| compound | space group | functional | magnetic moment [Bohr magnetons per atom] |
|---|---|---|---|
| RbTlI6 | Pmn21 | r2SCANh | 0.0 |